Simulation summary

pristine W(110) compared to a-HfO2 with a surface OH density of 6.7 per nm², initial uptake of tetrakis(dimethylamido)hafnium after the inhibitor acetylacetone (enol) (100 Pa; a layer with a one-molecule gap in each cell wherever it stays), precursor supplied at 10 Pa by transition-state theory on r2SCAN+rVV10 (no better than guessing on published processes) (remark: this method missed its lab check on sticking probabilities; first steps on ideal surfaces, not a film's selectivity; one patch of a glass that a learned potential made; the limits are for a further step that takes 1 s or no time; this approach missed its lab check on selectivity; uptake on HfO2 is rough; uptake on W(110) is rough) -> lower bound on the uptake rate on W(110) relative to that on HfO2 at 150 °C, as log10 3.9, lower bound on the uptake rate on W(110) relative to that on HfO2 at 250 °C, as log10 3.1, lower bound on the uptake rate on W(110) relative to that on HfO2 at 350 °C, as log10 2.5, upper bound on log10 of the uptake-rate ratio, W(110) to HfO2, at 150 °C 14.6, upper bound on log10 of the uptake-rate ratio, W(110) to HfO2, at 250 °C 12.5, upper bound on log10 of the uptake-rate ratio, W(110) to HfO2, at 350 °C 10.4